We ran r²SCAN+rVV10 on benzotriazole adsorbed on bare anatase TiO2(101) (coverage 0.86 per nm², intact) and found that its d_min(N_ads-Ti_surf) is 2.28 Å, its shortest H···O hydrogen-bond distance (adsorbate N-H donor) is 1.70 Å, its largest change in N-H bond length on adsorption is 0.031 Å, its largest N-N bond length change upon adsorption is -0.014 Å and its largest change in C-N bond length on adsorption is -0.011 Å.